According to binary-encounter-Bethe (BEB) theory on Hartree-Fock orbitals with an ωB97M-V threshold, gaseous HCl (name: hydrogen chloride) (remark: not checked against measurements) has an electron-impact ionization rate coefficient (Maxwellian electrons, kT = 2 eV) of 4.9e-17 m³/s, an electron-impact ionization rate coefficient (Maxwellian electrons, kT = 3 eV) of 5.5e-16 m³/s, an electron-impact ionization rate coefficient (Maxwellian electrons, kT = 5 eV) of 4.4e-15 m³/s and an electron-impact ionization rate coefficient (Maxwellian electrons, kT = 10 eV) of 2.5e-14 m³/s. At the binary-encounter-Bethe (BEB) theory on Hartree-Fock orbitals with an ωB97M-V threshold level, gaseous CoHF2 (name: difluorohydridocobalt) (remark: not checked against measurements; Hartree-Fock's electronic state may differ from DFT's) shows an electron-impact ionization rate coefficient (Maxwellian electrons, kT = 2 eV) of 1.7e-17 m³/s, an electron-impact ionization rate coefficient (Maxwellian electrons, kT = 3 eV) of 2.4e-16 m³/s, an electron-impact ionization rate coefficient (Maxwellian electrons, kT = 5 eV) of 2.6e-15 m³/s and an electron-impact ionization rate coefficient (Maxwellian electrons, kT = 10 eV) of 2.1e-14 m³/s. According to binary-encounter-Bethe (BEB) theory on Hartree-Fock orbitals with an ωB97M-V threshold, gaseous GeCl3(OSiH3) (name: trichloro(siloxy)germane) (remark: not checked against measurements) has an electron-impact ionization rate coefficient (Maxwellian electrons, kT = 2 eV) of 2e-16 m³/s, an electron-impact ionization rate coefficient (Maxwellian electrons, kT = 3 eV) of 2.2e-15 m³/s, an electron-impact ionization rate coefficient (Maxwellian electrons, kT = 5 eV) of 1.8e-14 m³/s and an electron-impact ionization rate coefficient (Maxwellian electrons, kT = 10 eV) of 1.1e-13 m³/s. At the binary-encounter-Bethe (BEB) theory on Hartree-Fock orbitals with an ωB97M-V threshold level, gaseous CrOBr2 (name: dibromooxochromium) (remark: not checked against measurements; its ionization threshold is unsure; Hartree-Fock's electronic state may differ from DFT's) shows an electron-impact ionization rate coefficient (Maxwellian electrons, kT = 2 eV) of 2.9e-16 m³/s, an electron-impact ionization rate coefficient (Maxwellian electrons, kT = 3 eV) of 2.6e-15 m³/s, an electron-impact ionization rate coefficient (Maxwellian electrons, kT = 5 eV) of 1.7e-14 m³/s and an electron-impact ionization rate coefficient (Maxwellian electrons, kT = 10 eV) of 8.6e-14 m³/s. According to binary-encounter-Bethe (BEB) theory on Hartree-Fock orbitals with an ωB97M-V threshold, gaseous GeS2 (name: germanium disulfide) (remark: not checked against measurements) has an electron-impact ionization rate coefficient (Maxwellian electrons, kT = 2 eV) of 4.1e-16 m³/s, an electron-impact ionization rate coefficient (Maxwellian electrons, kT = 3 eV) of 3.2e-15 m³/s, an electron-impact ionization rate coefficient (Maxwellian electrons, kT = 5 eV) of 1.9e-14 m³/s and an electron-impact ionization rate coefficient (Maxwellian electrons, kT = 10 eV) of 8.8e-14 m³/s. According to binary-encounter-Bethe (BEB) theory on Hartree-Fock orbitals with an ωB97M-V threshold, gaseous GeMe2Cl (name: chlorodimethylgermanium) (remark: not checked against measurements) has an electron-impact ionization rate coefficient (Maxwellian electrons, kT = 2 eV) of 4.5e-16 m³/s, an electron-impact ionization rate coefficient (Maxwellian electrons, kT = 3 eV) of 3e-15 m³/s, an electron-impact ionization rate coefficient (Maxwellian electrons, kT = 5 eV) of 1.8e-14 m³/s and an electron-impact ionization rate coefficient (Maxwellian electrons, kT = 10 eV) of 9.1e-14 m³/s. According to binary-encounter-Bethe (BEB) theory on Hartree-Fock orbitals with an ωB97M-V threshold, gaseous ZrMe2 (name: dimethylzirconium) (remark: not checked against measurements; Hartree-Fock's electronic state may differ from DFT's; a ground state's spin is unsure) has an electron-impact ionization rate coefficient (Maxwellian electrons, kT = 2 eV) of 1.6e-15 m³/s, an electron-impact ionization rate coefficient (Maxwellian electrons, kT = 3 eV) of 7.1e-15 m³/s, an electron-impact ionization rate coefficient (Maxwellian electrons, kT = 5 eV) of 3e-14 m³/s and an electron-impact ionization rate coefficient (Maxwellian electrons, kT = 10 eV) of 1.1e-13 m³/s. According to binary-encounter-Bethe (BEB) theory on Hartree-Fock orbitals with an ωB97M-V threshold, gaseous ICN (name: cyanogen iodide) (remark: not checked against measurements) has an electron-impact ionization rate coefficient (Maxwellian electrons, kT = 2 eV) of 1.9e-16 m³/s, an electron-impact ionization rate coefficient (Maxwellian electrons, kT = 3 eV) of 1.7e-15 m³/s, an electron-impact ionization rate coefficient (Maxwellian electrons, kT = 5 eV) of 1.1e-14 m³/s and an electron-impact ionization rate coefficient (Maxwellian electrons, kT = 10 eV) of 5.5e-14 m³/s. According to binary-encounter-Bethe (BEB) theory on Hartree-Fock orbitals with an ωB97M-V threshold, gaseous Be(OH)2 (name: dihydroxoberyllium) (remark: not checked against measurements) has an electron-impact ionization rate coefficient (Maxwellian electrons, kT = 2 eV) of 5.9e-17 m³/s, an electron-impact ionization rate coefficient (Maxwellian electrons, kT = 3 eV) of 6.3e-16 m³/s, an electron-impact ionization rate coefficient (Maxwellian electrons, kT = 5 eV) of 5.1e-15 m³/s and an electron-impact ionization rate coefficient (Maxwellian electrons, kT = 10 eV) of 3.1e-14 m³/s. At the binary-encounter-Bethe (BEB) theory on Hartree-Fock orbitals with an ωB97M-V threshold level, gaseous CHFClBr (name: bromochlorofluoromethane) (remark: not checked against measurements) shows an electron-impact ionization rate coefficient (Maxwellian electrons, kT = 2 eV) of 1.6e-16 m³/s, an electron-impact ionization rate coefficient (Maxwellian electrons, kT = 3 eV) of 1.5e-15 m³/s, an electron-impact ionization rate coefficient (Maxwellian electrons, kT = 5 eV) of 1.1e-14 m³/s and an electron-impact ionization rate coefficient (Maxwellian electrons, kT = 10 eV) of 6.2e-14 m³/s. At the binary-encounter-Bethe (BEB) theory on Hartree-Fock orbitals with an ωB97M-V threshold level, gaseous GeMeI (name: iodo(methyl)germanium) (remark: not checked against measurements) shows an electron-impact ionization rate coefficient (Maxwellian electrons, kT = 2 eV) of 7.7e-16 m³/s, an electron-impact ionization rate coefficient (Maxwellian electrons, kT = 3 eV) of 5e-15 m³/s, an electron-impact ionization rate coefficient (Maxwellian electrons, kT = 5 eV) of 2.6e-14 m³/s and an electron-impact ionization rate coefficient (Maxwellian electrons, kT = 10 eV) of 1.1e-13 m³/s. At the binary-encounter-Bethe (BEB) theory on Hartree-Fock orbitals with an ωB97M-V threshold level, gaseous AlMe2(PH3) (name: dimethyl(phosphine)aluminium) (remark: not checked against measurements) shows an electron-impact ionization rate coefficient (Maxwellian electrons, kT = 2 eV) of 2e-15 m³/s, an electron-impact ionization rate coefficient (Maxwellian electrons, kT = 3 eV) of 8.3e-15 m³/s, an electron-impact ionization rate coefficient (Maxwellian electrons, kT = 5 eV) of 3.4e-14 m³/s and an electron-impact ionization rate coefficient (Maxwellian electrons, kT = 10 eV) of 1.3e-13 m³/s. According to binary-encounter-Bethe (BEB) theory on Hartree-Fock orbitals with an ωB97M-V threshold, gaseous TiCl2(OtBu) (name: (tert-butoxo)dichlorotitanium) (remark: not checked against measurements; Hartree-Fock's electronic state may differ from DFT's) has an electron-impact ionization rate coefficient (Maxwellian electrons, kT = 2 eV) of 5e-16 m³/s, an electron-impact ionization rate coefficient (Maxwellian electrons, kT = 3 eV) of 3.9e-15 m³/s, an electron-impact ionization rate coefficient (Maxwellian electrons, kT = 5 eV) of 2.6e-14 m³/s and an electron-impact ionization rate coefficient (Maxwellian electrons, kT = 10 eV) of 1.4e-13 m³/s. According to binary-encounter-Bethe (BEB) theory on Hartree-Fock orbitals with an ωB97M-V threshold, gaseous NiCpF (name: (cyclopentadienyl)fluoronickel) (remark: not checked against measurements; its ionization threshold is unsure; Hartree-Fock's electronic state may differ from DFT's) has an electron-impact ionization rate coefficient (Maxwellian electrons, kT = 2 eV) of 3.3e-16 m³/s, an electron-impact ionization rate coefficient (Maxwellian electrons, kT = 3 eV) of 2.4e-15 m³/s, an electron-impact ionization rate coefficient (Maxwellian electrons, kT = 5 eV) of 1.5e-14 m³/s and an electron-impact ionization rate coefficient (Maxwellian electrons, kT = 10 eV) of 7.9e-14 m³/s. At the binary-encounter-Bethe (BEB) theory on Hartree-Fock orbitals with an ωB97M-V threshold level, gaseous PtMe(cod) (name: (1,5-cyclooctadiene)(methyl)platinum) (remark: not checked against measurements; Hartree-Fock's electronic state may differ from DFT's) shows an electron-impact ionization rate coefficient (Maxwellian electrons, kT = 2 eV) of 1.4e-15 m³/s, an electron-impact ionization rate coefficient (Maxwellian electrons, kT = 3 eV) of 7.8e-15 m³/s, an electron-impact ionization rate coefficient (Maxwellian electrons, kT = 5 eV) of 4.2e-14 m³/s and an electron-impact ionization rate coefficient (Maxwellian electrons, kT = 10 eV) of 2e-13 m³/s. At the binary-encounter-Bethe (BEB) theory on Hartree-Fock orbitals with an ωB97M-V threshold level, gaseous InBr3(CO) (name: tribromo(carbonyl)indium) (remark: not checked against measurements) shows an electron-impact ionization rate coefficient (Maxwellian electrons, kT = 2 eV) of 4.9e-16 m³/s, an electron-impact ionization rate coefficient (Maxwellian electrons, kT = 3 eV) of 4.2e-15 m³/s, an electron-impact ionization rate coefficient (Maxwellian electrons, kT = 5 eV) of 2.7e-14 m³/s and an electron-impact ionization rate coefficient (Maxwellian electrons, kT = 10 eV) of 1.3e-13 m³/s. At the binary-encounter-Bethe (BEB) theory on Hartree-Fock orbitals with an ωB97M-V threshold level, gaseous TiCl3(NCO) (name: trichloro(isocyanato)titanium) (remark: not checked against measurements; Hartree-Fock's electronic state may differ from DFT's) shows an electron-impact ionization rate coefficient (Maxwellian electrons, kT = 2 eV) of 1.7e-16 m³/s, an electron-impact ionization rate coefficient (Maxwellian electrons, kT = 3 eV) of 1.9e-15 m³/s, an electron-impact ionization rate coefficient (Maxwellian electrons, kT = 5 eV) of 1.5e-14 m³/s and an electron-impact ionization rate coefficient (Maxwellian electrons, kT = 10 eV) of 9.3e-14 m³/s. At the binary-encounter-Bethe (BEB) theory on Hartree-Fock orbitals with an ωB97M-V threshold level, gaseous Co(EtCp)H (name: (ethylcyclopentadienyl)hydridocobalt) (remark: not checked against measurements; its ionization threshold is unsure; Hartree-Fock's electronic state may differ from DFT's) shows an electron-impact ionization rate coefficient (Maxwellian electrons, kT = 2 eV) of 6.9e-16 m³/s, an electron-impact ionization rate coefficient (Maxwellian electrons, kT = 3 eV) of 4.6e-15 m³/s, an electron-impact ionization rate coefficient (Maxwellian electrons, kT = 5 eV) of 2.6e-14 m³/s and an electron-impact ionization rate coefficient (Maxwellian electrons, kT = 10 eV) of 1.3e-13 m³/s. At the binary-encounter-Bethe (BEB) theory on Hartree-Fock orbitals with an ωB97M-V threshold level, gaseous CuCl(PMe3) (name: chloro(trimethylphosphine)copper) (remark: not checked against measurements; its ionization threshold is unsure; Hartree-Fock's electronic state may differ from DFT's) shows an electron-impact ionization rate coefficient (Maxwellian electrons, kT = 2 eV) of 6e-16 m³/s, an electron-impact ionization rate coefficient (Maxwellian electrons, kT = 3 eV) of 4e-15 m³/s, an electron-impact ionization rate coefficient (Maxwellian electrons, kT = 5 eV) of 2.3e-14 m³/s and an electron-impact ionization rate coefficient (Maxwellian electrons, kT = 10 eV) of 1.2e-13 m³/s. At the binary-encounter-Bethe (BEB) theory on Hartree-Fock orbitals with an ωB97M-V threshold level, gaseous Sb(NH2)2 (name: diamidoantimony) (remark: not checked against measurements) shows an electron-impact ionization rate coefficient (Maxwellian electrons, kT = 2 eV) of 8.6e-16 m³/s, an electron-impact ionization rate coefficient (Maxwellian electrons, kT = 3 eV) of 4.4e-15 m³/s, an electron-impact ionization rate coefficient (Maxwellian electrons, kT = 5 eV) of 2e-14 m³/s and an electron-impact ionization rate coefficient (Maxwellian electrons, kT = 10 eV) of 8.2e-14 m³/s. At the binary-encounter-Bethe (BEB) theory on Hartree-Fock orbitals with an ωB97M-V threshold level, gaseous VI2 (name: vanadium diiodide) (remark: not checked against measurements; its ionization threshold is unsure; Hartree-Fock's electronic state may differ from DFT's) shows an electron-impact ionization rate coefficient (Maxwellian electrons, kT = 2 eV) of 1.2e-15 m³/s, an electron-impact ionization rate coefficient (Maxwellian electrons, kT = 3 eV) of 7.6e-15 m³/s, an electron-impact ionization rate coefficient (Maxwellian electrons, kT = 5 eV) of 3.8e-14 m³/s and an electron-impact ionization rate coefficient (Maxwellian electrons, kT = 10 eV) of 1.5e-13 m³/s. At the binary-encounter-Bethe (BEB) theory on Hartree-Fock orbitals with an ωB97M-V threshold level, gaseous AlMePh (name: methyl(phenyl)aluminium) (remark: not checked against measurements) shows an electron-impact ionization rate coefficient (Maxwellian electrons, kT = 2 eV) of 1.3e-15 m³/s, an electron-impact ionization rate coefficient (Maxwellian electrons, kT = 3 eV) of 6.9e-15 m³/s, an electron-impact ionization rate coefficient (Maxwellian electrons, kT = 5 eV) of 3.4e-14 m³/s and an electron-impact ionization rate coefficient (Maxwellian electrons, kT = 10 eV) of 1.5e-13 m³/s. At the binary-encounter-Bethe (BEB) theory on Hartree-Fock orbitals with an ωB97M-V threshold level, gaseous Mo(O2CH)2 (name: bis(formato)molybdenum) (remark: not checked against measurements; Hartree-Fock's electronic state may differ from DFT's) shows an electron-impact ionization rate coefficient (Maxwellian electrons, kT = 2 eV) of 2.4e-16 m³/s, an electron-impact ionization rate coefficient (Maxwellian electrons, kT = 3 eV) of 1.9e-15 m³/s, an electron-impact ionization rate coefficient (Maxwellian electrons, kT = 5 eV) of 1.3e-14 m³/s and an electron-impact ionization rate coefficient (Maxwellian electrons, kT = 10 eV) of 7.5e-14 m³/s. According to binary-encounter-Bethe (BEB) theory on Hartree-Fock orbitals with an ωB97M-V threshold, gaseous IrFCl3 (name: trichlorofluoroiridium) (remark: not checked against measurements; its ionization threshold is unsure; Hartree-Fock's electronic state may differ from DFT's) has an electron-impact ionization rate coefficient (Maxwellian electrons, kT = 2 eV) of 1.3e-16 m³/s, an electron-impact ionization rate coefficient (Maxwellian electrons, kT = 3 eV) of 1.5e-15 m³/s, an electron-impact ionization rate coefficient (Maxwellian electrons, kT = 5 eV) of 1.3e-14 m³/s and an electron-impact ionization rate coefficient (Maxwellian electrons, kT = 10 eV) of 7.8e-14 m³/s. According to binary-encounter-Bethe (BEB) theory on Hartree-Fock orbitals with an ωB97M-V threshold, gaseous MoF2(NH2) (name: amidodifluoromolybdenum) (remark: not checked against measurements; Hartree-Fock's electronic state may differ from DFT's) has an electron-impact ionization rate coefficient (Maxwellian electrons, kT = 2 eV) of 1.6e-16 m³/s, an electron-impact ionization rate coefficient (Maxwellian electrons, kT = 3 eV) of 1.3e-15 m³/s, an electron-impact ionization rate coefficient (Maxwellian electrons, kT = 5 eV) of 8.5e-15 m³/s and an electron-impact ionization rate coefficient (Maxwellian electrons, kT = 10 eV) of 4.8e-14 m³/s. According to binary-encounter-Bethe (BEB) theory on Hartree-Fock orbitals with an ωB97M-V threshold, gaseous Ir(O2CH)3 (name: tris(formato)iridium) (remark: not checked against measurements; Hartree-Fock's electronic state may differ from DFT's) has an electron-impact ionization rate coefficient (Maxwellian electrons, kT = 2 eV) of 2.3e-16 m³/s, an electron-impact ionization rate coefficient (Maxwellian electrons, kT = 3 eV) of 2e-15 m³/s, an electron-impact ionization rate coefficient (Maxwellian electrons, kT = 5 eV) of 1.5e-14 m³/s and an electron-impact ionization rate coefficient (Maxwellian electrons, kT = 10 eV) of 9.4e-14 m³/s. According to binary-encounter-Bethe (BEB) theory on Hartree-Fock orbitals with an ωB97M-V threshold, gaseous Ir(MeCp)(CO) (name: carbonyl(methylcyclopentadienyl)iridium) (remark: not checked against measurements; Hartree-Fock's electronic state may differ from DFT's; a ground state's spin is unsure) has an electron-impact ionization rate coefficient (Maxwellian electrons, kT = 2 eV) of 1.1e-15 m³/s, an electron-impact ionization rate coefficient (Maxwellian electrons, kT = 3 eV) of 6.2e-15 m³/s, an electron-impact ionization rate coefficient (Maxwellian electrons, kT = 5 eV) of 3.2e-14 m³/s and an electron-impact ionization rate coefficient (Maxwellian electrons, kT = 10 eV) of 1.5e-13 m³/s. According to binary-encounter-Bethe (BEB) theory on Hartree-Fock orbitals with an ωB97M-V threshold, gaseous Ru(O2CH)2 (name: bis(formato)ruthenium) (remark: not checked against measurements; Hartree-Fock's electronic state may differ from DFT's) has an electron-impact ionization rate coefficient (Maxwellian electrons, kT = 2 eV) of 1.6e-16 m³/s, an electron-impact ionization rate coefficient (Maxwellian electrons, kT = 3 eV) of 1.5e-15 m³/s, an electron-impact ionization rate coefficient (Maxwellian electrons, kT = 5 eV) of 1.2e-14 m³/s and an electron-impact ionization rate coefficient (Maxwellian electrons, kT = 10 eV) of 7.1e-14 m³/s. At the binary-encounter-Bethe (BEB) theory on Hartree-Fock orbitals with an ωB97M-V threshold level, gaseous BH2(NMe2) (name: (dimethylamino)borane) (remark: not checked against measurements) shows an electron-impact ionization rate coefficient (Maxwellian electrons, kT = 2 eV) of 1.9e-16 m³/s, an electron-impact ionization rate coefficient (Maxwellian electrons, kT = 3 eV) of 1.6e-15 m³/s, an electron-impact ionization rate coefficient (Maxwellian electrons, kT = 5 eV) of 1.1e-14 m³/s and an electron-impact ionization rate coefficient (Maxwellian electrons, kT = 10 eV) of 6.4e-14 m³/s. At the binary-encounter-Bethe (BEB) theory on Hartree-Fock orbitals with an ωB97M-V threshold level, gaseous thiophene (remark: not checked against measurements) shows an electron-impact ionization rate coefficient (Maxwellian electrons, kT = 2 eV) of 4.9e-16 m³/s, an electron-impact ionization rate coefficient (Maxwellian electrons, kT = 3 eV) of 3.3e-15 m³/s, an electron-impact ionization rate coefficient (Maxwellian electrons, kT = 5 eV) of 1.9e-14 m³/s and an electron-impact ionization rate coefficient (Maxwellian electrons, kT = 10 eV) of 8.8e-14 m³/s. According to binary-encounter-Bethe (BEB) theory on Hartree-Fock orbitals with an ωB97M-V threshold, gaseous GaHFCl (name: chlorofluorohydridogallium) (remark: not checked against measurements) has an electron-impact ionization rate coefficient (Maxwellian electrons, kT = 2 eV) of 7e-17 m³/s, an electron-impact ionization rate coefficient (Maxwellian electrons, kT = 3 eV) of 8.1e-16 m³/s, an electron-impact ionization rate coefficient (Maxwellian electrons, kT = 5 eV) of 6.7e-15 m³/s and an electron-impact ionization rate coefficient (Maxwellian electrons, kT = 10 eV) of 4e-14 m³/s. At the binary-encounter-Bethe (BEB) theory on Hartree-Fock orbitals with an ωB97M-V threshold level, gaseous LaCl3(NH3) (name: amminetrichlorolanthanum) (remark: not checked against measurements; Hartree-Fock's electronic state may differ from DFT's) shows an electron-impact ionization rate coefficient (Maxwellian electrons, kT = 2 eV) of 4.3e-16 m³/s, an electron-impact ionization rate coefficient (Maxwellian electrons, kT = 3 eV) of 3.9e-15 m³/s, an electron-impact ionization rate coefficient (Maxwellian electrons, kT = 5 eV) of 2.6e-14 m³/s and an electron-impact ionization rate coefficient (Maxwellian electrons, kT = 10 eV) of 1.3e-13 m³/s.